DFT results

formula & case & functional & remark & result \\
\hline
a-SiO$_{2}$ slab with 4.1 surface OH per nm² & reaction O-H* + AlHMe2 → O-AlHMe* + CH4 (AlHMe2 = hydridodimethylaluminium) at a full inhibitor layer of (dimethylamino)trimethylsilane (bound by SiMe3(NMe2) + H* → SiC3H9* + C2H7N; 2.8 per nm²), surface cell area 1.45 nm² & HSE06-D3(BJ)//r2SCAN+rVV10 & not checked against measurements; one patch of a glass that a learned potential made; the slab has a lower form & transition-state energy referenced to the reactants at infinite separation 0.20 eV; ΔE‡ (from the adsorbed state) 0.91 eV; ΔE$_{TS}$ = E$_{TS}$(with inhibitor) − E$_{TS}$(without inhibitor), best site on each surface 1.16 eV; ΔE$_{r}$ for forming the adsorbed products from the non-interacting reactants -1.80 eV; reaction energy from the separated reactants to the separated products -1.97 eV \\
a-HfO$_{2}$ slab with 6.7 surface OH per nm² & reaction [C2H3O2]* + HfCp(OMe)3 → OMe* + [C2H3O2]Hf(C5H5)(OMe)2* (HfCp(OMe)3 = (cyclopentadienyl)trimethoxohafnium) at a full inhibitor layer of acetic acid (bound by AcOH + OH* → C2H3O2* + H2O; 6.7 per nm²), less one molecule per cell,, surface cell area 1.19 nm² & HSE06-D3(BJ)//r2SCAN+rVV10 & not checked against measurements; one patch of a glass that a learned potential made & ΔE$_{r}$ for forming the adsorbed products from the non-interacting reactants -1.24 eV \\
clean (111) surface of copper & dimethylbis(methylcyclopentadienyl)hafnium adsorbed on a full inhibitor layer of aniline (bound by aniline → C6H6N* + ½ H2; 5.4 per nm²), less one molecule per cell,, surface cell area 1.48 nm² & transition-state theory on optB88-vdW//r2SCAN+rVV10 & not checked against measurements; with estimated vibrations & Arrhenius E$_{a}$ for molecular desorption at 250 °C 0.77 eV; log10 of the rate coefficient for molecular desorption in s⁻¹ at 150 °C 9.2; log10 of the rate coefficient for molecular desorption in s⁻¹ at 250 °C 11.0; log10 of the rate coefficient for molecular desorption in s⁻¹ at 350 °C 12.2 \\
bare NiSi(010), in the setting Pnma, whose b is the shortest axis & reaction Hf(NMe2)4 → C8H23HfN4* + H* (by C-H scission; Hf(NMe2)4 = tetrakis(dimethylamido)hafnium) at a full inhibitor layer of butanethiol (bound by BuSH → C4H9S* + H*; 4.4 per nm²), less one molecule per cell,, 1.13 nm² cell & rev-vdW-DF2//r2SCAN+rVV10 & not checked against measurements; the inhibitors move aside, over an unknown barrier; the reference layer relaxed to a lower form; the slab has a lower form & transition-state energy referenced to the reactants at infinite separation 1.39 eV; ΔE$_{TS}$ = E$_{TS}$(with inhibitor) − E$_{TS}$(without inhibitor), best site on each surface 3.11 eV \\
a-Al$_{2}$O$_{3}$ slab with 7.2 surface OH per nm² & reaction O-H* + MoCl5 → O-MoCl4* + HCl at a full inhibitor layer of phenylphosphonic acid (bound by PhPO3H2 + OH* → PC6H6O3* + H2O; 3.6 per nm²), 1.11 nm² supercell, gas pressure 10 Pa & transition-state theory on rev-vdW-DF2//r2SCAN+rVV10 & not checked against measurements; a higher saddle may lie on the way; one patch of a glass that a learned potential made; other bonds change too; the slab has a lower form; with estimated vibrations & common logarithm of the net per-site reaction rate in s⁻¹ at 250 °C, competition from other reactions ignored -32.1; common logarithm of the net per-site reaction rate in s⁻¹ at 400 °C, competition from other reactions ignored -25.5; common logarithm of the net per-site reaction rate in s⁻¹ at 550 °C, competition from other reactions ignored -21.2 \\
clean (110) surface of tungsten & reaction Hf(MeCp)2Me2 → Hf(MeCp)Me2* + MeCp* (Hf(MeCp)2Me2 = dimethylbis(methylcyclopentadienyl)hafnium) at a full inhibitor layer of acetic acid (bound by AcOH → C2H3O2* + ½ H2; 7.4 per nm²), less one molecule per cell,, 1.48 nm² supercell, gas pressure 10 Pa & transition-state theory on r2SCAN+rVV10 & not checked against measurements; a surface atom is drawn up, over an unknown barrier; from a constrained structure, not a true saddle; its electronic state is in doubt; the final products' energy is unknown; the inhibitors move aside, over an unknown barrier; with estimated vibrations & common logarithm of the net per-site reaction rate in s⁻¹ at 150 °C, competition from other reactions ignored -75.3; common logarithm of the net per-site reaction rate in s⁻¹ at 250 °C, competition from other reactions ignored -61.5; common logarithm of the net per-site reaction rate in s⁻¹ at 350 °C, competition from other reactions ignored -52.1 \\
bare (001) face of TiSi$_{2}$ in the C54 structure (Strukturbericht notation) & reaction Ru(C6H6)(chd) → C12H13Ru* + H* (by C-H scission; Ru(C6H6)(chd) = (benzene)(1,3-cyclohexadiene)ruthenium), surface cell area 1.57 nm² & RPBE//r2SCAN+rVV10 & not checked against measurements; the slab has a lower form & reaction energy from the separated reactants to the adsorbed products, with the surface annealed -0.82 eV \\
clean c-TaN(100), distorted & reaction MoO2Cl2 → MoO2Cl* + Cl* at a full inhibitor layer of bis(dimethylamino)dimethylsilane (bound by SiMe2(NMe2)2 → SiC4H12N* + C2H6N*; 1.3 per nm²), less one molecule per cell,, 1.54 nm² supercell, gas pressure 10 Pa & transition-state theory on r2SCAN+rVV10 & not checked against measurements; its electronic state is in doubt; other bonds change too; the ideal slab's distortion is peculiar to this cell; with estimated vibrations & common logarithm of the net per-site reaction rate in s⁻¹ at 250 °C, competition from other reactions ignored 4.2; common logarithm of the net per-site reaction rate in s⁻¹ at 400 °C, competition from other reactions ignored 4.1; common logarithm of the net per-site reaction rate in s⁻¹ at 550 °C, competition from other reactions ignored 4.0 \\
pristine (100) surface of TiN & reaction Mo(CO)6 → Mo(CO)5* + CO* at a full inhibitor layer of pivalic acid (bound by tBuCOOH → C5H9O2* + ½ H2; 3.9 per nm²), less one molecule per cell,, surface cell area 1.78 nm² & optB88-vdW//r2SCAN+rVV10 & not checked against measurements & transition-state energy referenced to the reactants at infinite separation 2.32 eV; ΔE$_{TS}$ = E$_{TS}$(with inhibitor) − E$_{TS}$(without inhibitor), best site on each surface 3.14 eV \\
amorphous WO3 with 4.1 OH per nm² (a model of tungsten's native oxide), carrying the product of O-H* + Ru(EtCp)(NC4H4) → O-Ru(EtCp)* + pyrrole & H2 adsorbed, surface cell area 1.46 nm² & r2SCAN+rVV10 & includes a rearrangement of the surface; one patch of a glass that a learned potential made; the reference surface relaxed to a lower form & shortest distance from the molecule's H to the surface's Ru 1.75 Å; largest relative increase in intramolecular H–H bond length on adsorption 15 %; q$_{Bader}$ of the adsorbed molecule -0.03 e \\
β-Si3N4(0001) with 6.0 OH and 6.0 NH per nm², carrying the product of O-H* + Mo(PhEt)2 → O-Mo(PhEt)(PhEt·H)* & reaction Mo(PhEt)(PhEt·H)* + H2 → MoH(PhEt)(PhEt·H)* + H* (with that H on an atom that held the fragment), 1.50 nm² cell & HSE06-D3(BJ)//r2SCAN+rVV10 & not checked against measurements; a product has no bond to the surface, and might desorb; other bonds change too; the reference surface relaxed to a lower form; the slab has a lower form; the surface rearranged as it relaxed & ΔE$_{r}$ for forming the adsorbed products from the non-interacting reactants -0.71 eV \\
clean (0001) surface of ruthenium & bis(cyclopentadienyl)dimethylhafnium adsorbed on a full inhibitor layer of trimethoxy(propyl)silane (bound by Si(nPr)(OMe)3 → SiC6H15O3* + ½ H2; 1.9 per nm²), surface cell area 1.57 nm² & transition-state theory on rev-vdW-DF2//r2SCAN+rVV10 & not checked against measurements; with estimated vibrations & log10 of the rate coefficient for molecular desorption in s⁻¹ at 150 °C 12.3 \\
hydroxylated monoclinic ZrO2(-111), with 4.5 bridging OH per nm², carrying the product of O-H* + Ru(EtCp)(dmpd) → O-Ru(EtCp)* + Hdmpd & reaction Ru(EtCp)* + H2 → RuH* + EtCpH, 1.33 nm² supercell, gas pressure 10 Pa & transition-state theory on ωB97M-V//r2SCAN+rVV10 & not checked against measurements; a barrierless path may exist; from a constrained structure, not a true saddle; includes a rearrangement of the surface; with estimated vibrations & common logarithm of the net per-site reaction rate in s⁻¹ at 150 °C, competition from other reactions ignored -26.9; common logarithm of the net per-site reaction rate in s⁻¹ at 250 °C, competition from other reactions ignored -20.3; common logarithm of the net per-site reaction rate in s⁻¹ at 350 °C, competition from other reactions ignored -15.8; common logarithm of the net per-site reaction rate in s⁻¹ at 450 °C, competition from other reactions ignored -12.6 \\
disordered RuO$_{2}$ on Ru(0001) with an OH density of 3.8 nm⁻² (ruthenium native-oxide model) & reaction Ru(chd)(CO)3 → RuC9H8O3* (in which its C bonds to the surface's O; Ru(chd)(CO)3 = tricarbonyl(1,3-cyclohexadiene)ruthenium), surface cell area 1.57 nm² & r2SCAN+rVV10 & one patch of a glass that a learned potential made & C–O separation at the saddle point for the bond that forms 2.56 Å; TS imaginary frequency (lower bound) 46 cm^-1 \\
Si$_{0.5}$Ge$_{0.5}$(100)-(2×1) with the dangling bond of each dimer atom saturated by one H & reaction Ge-H* + RuO4 → Ge-(RuO4·H)*, surface cell area 1.22 nm² & HSE06-D3(BJ)//r2SCAN+rVV10 & not checked against measurements; one random arrangement of the alloy & reaction energy from the separated reactants to the adsorbed products, with the surface annealed -3.25 eV \\
2×1 reconstruction of Si(100) with one NH$_{2}$ and one H coadsorbed on each dimer and NH$_{2}$ at the same end of every dimer in a row & reaction Si-H* + Ru(dmbd)(CO)3 → Si-Ru(CO)3(dmbd·H)* (Ru(dmbd)(CO)3 = tricarbonyl(2,3-dimethylbutadiene)ruthenium), surface cell area 1.18 nm² & r2SCAN+rVV10 & - & length of the H-C bond created by the reaction, measured in the product 1.13 Å; length of the Ru-Si bond created by the reaction, measured in the product 2.56 Å \\
amorphous InGaZnO4 with 6.9 OH per nm² & reaction O-H* + MoOCl4 → O-MoOCl3* + HCl, 1.16 nm² cell & HSE06-D3(BJ)//r2SCAN+rVV10 & r2SCAN+rVV10 missed its lab check on barriers; a higher saddle may lie on the way; an unconfirmed saddle; one patch of a glass that a learned potential made; the slab has a lower form & transition-state energy referenced to the reactants at infinite separation -0.91 eV \\
Cu2O(100) with 5.6 bridging OH per nm² (a model of copper's native oxide), carrying the product of Mo(cht)(CO)3 → Mo(cht)(CO)2* + CO & H2 adsorbed, surface cell area 1.43 nm² & r2SCAN+rVV10 & not checked against measurements; the reference surface relaxed to a lower form & molecular E$_{ads}$, negative for exothermic adsorption -0.10 eV \\